DFT results

SnCa2PF3 (P-3m1) by r2SCAN meta-GGA → heat of formation -2.92 eV/atom
Ru2ZrO6 (P21/c) by r2SCAN meta-GGA → net spin moment 0.00 μB per atom